Within r2SCAN, BeZnO₂ (#122) (+1% equibiaxial strain in (100)) is found to have an elastic strain energy of 1.224 meV per atom and a direction-averaged in-plane stress σip (positive for tension) of 2.299 GPa.